Relaxed structures from a DFT study of CdTe (F-43m); in uniaxial strain normal to (100)

They can include metastable forms, forms that only their symmetry keeps from distorting, and reference structures, such as a clean host or a free molecule. Many lattices were held, and may come from another functional.

The crystal (CdTe), relaxed in r2SCAN with its uniaxial tensile strain held at 1.2% and no other strain:
{"group": "I-4m2", "cell": {"a": 4.634, "c": 6.632}, "sites": [["Cd", "2a", 0, 0, 0], ["Te", "2d", 0, 0.5, 0.75]]}

The crystal (CdTe), relaxed in r2SCAN with its uniaxial tensile strain held at 3% and no other strain:
{"group": "I-4m2", "cell": {"a": 4.634, "c": 6.75}, "sites": [["Cd", "2a", 0, 0, 0], ["Te", "2d", 0, 0.5, 0.75]]}

The crystal (CdTe), relaxed in r2SCAN with its uniaxial tensile strain held at 6% and no other strain:
{"group": "I-4m2", "cell": {"a": 4.634, "c": 6.947}, "sites": [["Cd", "2a", 0, 0, 0], ["Te", "2d", 0, 0.5, 0.75]]}

The crystal (CdTe), relaxed in r2SCAN with its uniaxial tensile strain held at 9% and no other strain:
{"group": "I-4m2", "cell": {"a": 4.634, "c": 7.143}, "sites": [["Cd", "2a", 0, 0, 0], ["Te", "2d", 0, 0.5, 0.75]]}

The crystal (CdTe), relaxed in r2SCAN with its uniaxial tensile strain held at 12% and no other strain:
{"group": "I-4m2", "cell": {"a": 4.634, "c": 7.34}, "sites": [["Cd", "2a", 0, 0, 0], ["Te", "2d", 0, 0.5, 0.75]]}

The crystal (CdTe), relaxed in r2SCAN with its uniaxial tensile strain held at 15% and no other strain:
{"group": "I-4m2", "cell": {"a": 4.634, "c": 7.537}, "sites": [["Cd", "2a", 0, 0, 0], ["Te", "2d", 0, 0.5, 0.75]]}

The crystal (CdTe), relaxed in r2SCAN with its uniaxial tensile strain held at 18% and no other strain:
{"group": "I-4m2", "cell": {"a": 4.634, "c": 7.733}, "sites": [["Cd", "2a", 0, 0, 0], ["Te", "2d", 0, 0.5, 0.75]]}

The crystal (CdTe), relaxed in r2SCAN with its uniaxial tensile strain held at 21% and no other strain:
{"group": "I-4m2", "cell": {"a": 4.634, "c": 7.93}, "sites": [["Cd", "2a", 0, 0, 0], ["Te", "2d", 0, 0.5, 0.75]]}

The crystal (CdTe), relaxed in r2SCAN with its uniaxial tensile strain held at 24% and no other strain:
{"group": "I-4m2", "cell": {"a": 4.634, "c": 8.126}, "sites": [["Cd", "2a", 0, 0, 0], ["Te", "2d", 0, 0.5, 0.75]]}

The crystal (CdTe), relaxed in r2SCAN with its uniaxial tensile strain held at 27% and no other strain:
{"group": "I-4m2", "cell": {"a": 4.634, "c": 8.323}, "sites": [["Cd", "2a", 0, 0, 0], ["Te", "2d", 0, 0.5, 0.75]]}

The crystal (CdTe), relaxed in r2SCAN with its uniaxial tensile strain held at 30% and no other strain:
{"group": "I-4m2", "cell": {"a": 4.634, "c": 8.52}, "sites": [["Cd", "2a", 0, 0, 0], ["Te", "2d", 0, 0.5, 0.75]]}

The crystal (CdTe), relaxed in r2SCAN with its uniaxial tensile strain held at 33% and no other strain:
{"group": "I-4m2", "cell": {"a": 4.634, "c": 8.716}, "sites": [["Cd", "2a", 0, 0, 0], ["Te", "2d", 0, 0.5, 0.75]]}

The crystal (CdTe), relaxed in r2SCAN with its uniaxial tensile strain held at 36% and no other strain:
{"group": "I-4m2", "cell": {"a": 4.634, "c": 8.913}, "sites": [["Cd", "2a", 0, 0, 0], ["Te", "2d", 0, 0.5, 0.75]]}

The crystal (CdTe), relaxed in r2SCAN with its uniaxial tensile strain held at 39% and no other strain:
{"group": "I-4m2", "cell": {"a": 4.634, "c": 9.109}, "sites": [["Cd", "2a", 0, 0, 0], ["Te", "2d", 0, 0.5, 0.75]]}

The crystal (CdTe), relaxed in r2SCAN with its uniaxial tensile strain held at 42% and no other strain:
{"group": "I-4m2", "cell": {"a": 4.634, "c": 9.306}, "sites": [["Cd", "2a", 0, 0, 0], ["Te", "2d", 0, 0.5, 0.75]]}

The crystal (CdTe), relaxed in r2SCAN with its uniaxial tensile strain held at 45% and no other strain:
{"group": "I-4m2", "cell": {"a": 4.634, "c": 9.503}, "sites": [["Cd", "2a", 0, 0, 0], ["Te", "2d", 0, 0.5, 0.75]]}

The crystal (CdTe), relaxed in r2SCAN with its uniaxial tensile strain held at 48% and no other strain:
{"group": "I-4m2", "cell": {"a": 4.634, "c": 9.699}, "sites": [["Cd", "2a", 0, 0, 0], ["Te", "2d", 0, 0.5, 0.75]]}

The crystal (CdTe), relaxed in r2SCAN with its uniaxial tensile strain held at 51% and no other strain:
{"group": "I-4m2", "cell": {"a": 4.634, "c": 9.896}, "sites": [["Cd", "2a", 0, 0, 0], ["Te", "2d", 0, 0.5, 0.75]]}

The crystal (CdTe), relaxed in r2SCAN with its uniaxial tensile strain held at 54% and no other strain:
{"group": "I-4m2", "cell": {"a": 4.634, "c": 10.092}, "sites": [["Cd", "2a", 0, 0, 0], ["Te", "2d", 0, 0.5, 0.75]]}

The crystal (CdTe), relaxed in r2SCAN with its uniaxial tensile strain held at 57% and no other strain:
{"group": "I-4m2", "cell": {"a": 4.634, "c": 10.289}, "sites": [["Cd", "2a", 0, 0, 0], ["Te", "2d", 0, 0.5, 0.75]]}

The crystal (CdTe), relaxed in PBEsol with its uniaxial tensile strain held at 1.2% and no other strain:
{"group": "I-4m2", "cell": {"a": 4.588, "c": 6.567}, "sites": [["Cd", "2a", 0, 0, 0], ["Te", "2d", 0, 0.5, 0.75]]}

The crystal (CdTe), relaxed in PBEsol with its uniaxial tensile strain held at 3% and no other strain:
{"group": "I-4m2", "cell": {"a": 4.588, "c": 6.684}, "sites": [["Cd", "2a", 0, 0, 0], ["Te", "2d", 0, 0.5, 0.75]]}

The crystal (CdTe), relaxed in PBEsol with its uniaxial tensile strain held at 6% and no other strain:
{"group": "I-4m2", "cell": {"a": 4.588, "c": 6.878}, "sites": [["Cd", "2a", 0, 0, 0], ["Te", "2d", 0, 0.5, 0.75]]}

The crystal (CdTe), relaxed in PBEsol with its uniaxial tensile strain held at 9% and no other strain:
{"group": "I-4m2", "cell": {"a": 4.588, "c": 7.073}, "sites": [["Cd", "2a", 0, 0, 0], ["Te", "2d", 0, 0.5, 0.75]]}

The crystal (CdTe), relaxed in PBEsol with its uniaxial tensile strain held at 12% and no other strain:
{"group": "I-4m2", "cell": {"a": 4.588, "c": 7.268}, "sites": [["Cd", "2a", 0, 0, 0], ["Te", "2d", 0, 0.5, 0.75]]}

The crystal (CdTe), relaxed in PBEsol with its uniaxial tensile strain held at 15% and no other strain:
{"group": "I-4m2", "cell": {"a": 4.588, "c": 7.462}, "sites": [["Cd", "2a", 0, 0, 0], ["Te", "2d", 0, 0.5, 0.75]]}

The crystal (CdTe), relaxed in PBEsol with its uniaxial tensile strain held at 18% and no other strain:
{"group": "I-4m2", "cell": {"a": 4.588, "c": 7.657}, "sites": [["Cd", "2a", 0, 0, 0], ["Te", "2d", 0, 0.5, 0.75]]}

The crystal (CdTe), relaxed in PBEsol with its uniaxial tensile strain held at 21% and no other strain:
{"group": "I-4m2", "cell": {"a": 4.588, "c": 7.852}, "sites": [["Cd", "2a", 0, 0, 0], ["Te", "2d", 0, 0.5, 0.75]]}

The crystal (CdTe), relaxed in PBEsol with its uniaxial tensile strain held at 24% and no other strain:
{"group": "I-4m2", "cell": {"a": 4.588, "c": 8.046}, "sites": [["Cd", "2a", 0, 0, 0], ["Te", "2d", 0, 0.5, 0.75]]}

The crystal (CdTe), relaxed in PBEsol with its uniaxial tensile strain held at 27% and no other strain:
{"group": "I-4m2", "cell": {"a": 4.588, "c": 8.241}, "sites": [["Cd", "2a", 0, 0, 0], ["Te", "2d", 0, 0.5, 0.75]]}

The crystal (CdTe), relaxed in PBEsol with its uniaxial tensile strain held at 30% and no other strain:
{"group": "I-4m2", "cell": {"a": 4.588, "c": 8.436}, "sites": [["Cd", "2a", 0, 0, 0], ["Te", "2d", 0, 0.5, 0.75]]}

The crystal (CdTe), relaxed in PBEsol with its uniaxial tensile strain held at 33% and no other strain:
{"group": "I-4m2", "cell": {"a": 4.588, "c": 8.63}, "sites": [["Cd", "2a", 0, 0, 0], ["Te", "2d", 0, 0.5, 0.75]]}

The crystal (CdTe), relaxed in PBEsol with its uniaxial tensile strain held at 36% and no other strain:
{"group": "I-4m2", "cell": {"a": 4.588, "c": 8.825}, "sites": [["Cd", "2a", 0, 0, 0], ["Te", "2d", 0, 0.5, 0.75]]}

The crystal (CdTe), relaxed in PBEsol with its uniaxial tensile strain held at 39% and no other strain:
{"group": "I-4m2", "cell": {"a": 4.588, "c": 9.02}, "sites": [["Cd", "2a", 0, 0, 0], ["Te", "2d", 0, 0.5, 0.75]]}

The crystal (CdTe), relaxed in PBEsol with its uniaxial tensile strain held at 42% and no other strain:
{"group": "I-4m2", "cell": {"a": 4.588, "c": 9.214}, "sites": [["Cd", "2a", 0, 0, 0], ["Te", "2d", 0, 0.5, 0.75]]}

The crystal (CdTe), relaxed in PBEsol with its uniaxial tensile strain held at 45% and no other strain:
{"group": "I-4m2", "cell": {"a": 4.588, "c": 9.409}, "sites": [["Cd", "2a", 0, 0, 0], ["Te", "2d", 0, 0.5, 0.75]]}

The crystal (CdTe), relaxed in PBEsol with its uniaxial tensile strain held at 48% and no other strain:
{"group": "I-4m2", "cell": {"a": 4.588, "c": 9.604}, "sites": [["Cd", "2a", 0, 0, 0], ["Te", "2d", 0, 0.5, 0.75]]}

The crystal (CdTe), relaxed in PBEsol with its uniaxial tensile strain held at 51% and no other strain:
{"group": "I-4m2", "cell": {"a": 4.588, "c": 9.798}, "sites": [["Cd", "2a", 0, 0, 0], ["Te", "2d", 0, 0.5, 0.75]]}

The crystal (CdTe), relaxed in PBEsol with its uniaxial tensile strain held at 54% and no other strain:
{"group": "I-4m2", "cell": {"a": 4.588, "c": 9.993}, "sites": [["Cd", "2a", 0, 0, 0], ["Te", "2d", 0, 0.5, 0.75]]}

The crystal (CdTe), relaxed in PBEsol with its uniaxial tensile strain held at 57% and no other strain:
{"group": "I-4m2", "cell": {"a": 4.588, "c": 10.188}, "sites": [["Cd", "2a", 0, 0, 0], ["Te", "2d", 0, 0.5, 0.75]]}

The crystal (CdTe), relaxed in RPBE with its uniaxial tensile strain held at 1.2% and no other strain:
{"group": "I-4m2", "cell": {"a": 4.749, "c": 6.797}, "sites": [["Cd", "2a", 0, 0, 0], ["Te", "2d", 0, 0.5, 0.75]]}

The crystal (CdTe), relaxed in RPBE with its uniaxial tensile strain held at 3% and no other strain:
{"group": "I-4m2", "cell": {"a": 4.749, "c": 6.918}, "sites": [["Cd", "2a", 0, 0, 0], ["Te", "2d", 0, 0.5, 0.75]]}

The crystal (CdTe), relaxed in RPBE with its uniaxial tensile strain held at 6% and no other strain:
{"group": "I-4m2", "cell": {"a": 4.749, "c": 7.12}, "sites": [["Cd", "2a", 0, 0, 0], ["Te", "2d", 0, 0.5, 0.75]]}

The crystal (CdTe), relaxed in RPBE with its uniaxial tensile strain held at 9% and no other strain:
{"group": "I-4m2", "cell": {"a": 4.749, "c": 7.321}, "sites": [["Cd", "2a", 0, 0, 0], ["Te", "2d", 0, 0.5, 0.75]]}

The crystal (CdTe), relaxed in RPBE with its uniaxial tensile strain held at 12% and no other strain:
{"group": "I-4m2", "cell": {"a": 4.749, "c": 7.523}, "sites": [["Cd", "2a", 0, 0, 0], ["Te", "2d", 0, 0.5, 0.75]]}

The crystal (CdTe), relaxed in RPBE with its uniaxial tensile strain held at 15% and no other strain:
{"group": "I-4m2", "cell": {"a": 4.749, "c": 7.724}, "sites": [["Cd", "2a", 0, 0, 0], ["Te", "2d", 0, 0.5, 0.75]]}

The crystal (CdTe), relaxed in RPBE with its uniaxial tensile strain held at 18% and no other strain:
{"group": "I-4m2", "cell": {"a": 4.749, "c": 7.926}, "sites": [["Cd", "2a", 0, 0, 0], ["Te", "2d", 0, 0.5, 0.75]]}

The crystal (CdTe), relaxed in RPBE with its uniaxial tensile strain held at 21% and no other strain:
{"group": "I-4m2", "cell": {"a": 4.749, "c": 8.127}, "sites": [["Cd", "2a", 0, 0, 0], ["Te", "2d", 0, 0.5, 0.75]]}

The crystal (CdTe), relaxed in RPBE with its uniaxial tensile strain held at 24% and no other strain:
{"group": "I-4m2", "cell": {"a": 4.749, "c": 8.329}, "sites": [["Cd", "2a", 0, 0, 0], ["Te", "2d", 0, 0.5, 0.75]]}

The crystal (CdTe), relaxed in RPBE with its uniaxial tensile strain held at 27% and no other strain:
{"group": "I-4m2", "cell": {"a": 4.749, "c": 8.53}, "sites": [["Cd", "2a", 0, 0, 0], ["Te", "2d", 0, 0.5, 0.75]]}

The crystal (CdTe), relaxed in RPBE with its uniaxial tensile strain held at 30% and no other strain:
{"group": "I-4m2", "cell": {"a": 4.749, "c": 8.732}, "sites": [["Cd", "2a", 0, 0, 0], ["Te", "2d", 0, 0.5, 0.75]]}

The crystal (CdTe), relaxed in RPBE with its uniaxial tensile strain held at 33% and no other strain:
{"group": "I-4m2", "cell": {"a": 4.749, "c": 8.933}, "sites": [["Cd", "2a", 0, 0, 0], ["Te", "2d", 0, 0.5, 0.75]]}

The crystal (CdTe), relaxed in RPBE with its uniaxial tensile strain held at 36% and no other strain:
{"group": "I-4m2", "cell": {"a": 4.749, "c": 9.135}, "sites": [["Cd", "2a", 0, 0, 0], ["Te", "2d", 0, 0.5, 0.75]]}

The crystal (CdTe), relaxed in RPBE with its uniaxial tensile strain held at 39% and no other strain:
{"group": "I-4m2", "cell": {"a": 4.749, "c": 9.336}, "sites": [["Cd", "2a", 0, 0, 0], ["Te", "2d", 0, 0.5, 0.75]]}

The crystal (CdTe), relaxed in RPBE with its uniaxial tensile strain held at 42% and no other strain:
{"group": "I-4m2", "cell": {"a": 4.749, "c": 9.538}, "sites": [["Cd", "2a", 0, 0, 0], ["Te", "2d", 0, 0.5, 0.75]]}

The crystal (CdTe), relaxed in RPBE with its uniaxial tensile strain held at 45% and no other strain:
{"group": "I-4m2", "cell": {"a": 4.749, "c": 9.739}, "sites": [["Cd", "2a", 0, 0, 0], ["Te", "2d", 0, 0.5, 0.75]]}

The crystal (CdTe), relaxed in RPBE with its uniaxial tensile strain held at 48% and no other strain:
{"group": "I-4m2", "cell": {"a": 4.749, "c": 9.941}, "sites": [["Cd", "2a", 0, 0, 0], ["Te", "2d", 0, 0.5, 0.75]]}

The crystal (CdTe), relaxed in RPBE with its uniaxial tensile strain held at 51% and no other strain:
{"group": "I-4m2", "cell": {"a": 4.749, "c": 10.142}, "sites": [["Cd", "2a", 0, 0, 0], ["Te", "2d", 0, 0.5, 0.75]]}

The crystal (CdTe), relaxed in RPBE with its uniaxial tensile strain held at 54% and no other strain:
{"group": "I-4m2", "cell": {"a": 4.749, "c": 10.344}, "sites": [["Cd", "2a", 0, 0, 0], ["Te", "2d", 0, 0.5, 0.75]]}
